Computed values

[LDA] ordered Hf0.5Zr0.25Ti0.25O2 (I-42m, No. 121) (remark: doubtful: it includes the strain energy of another functional's geometry): ΔE_mix vs. I-42m Hf3ZrO8 and I-42m ZrTi3O8 = -22.65 meV atom⁻¹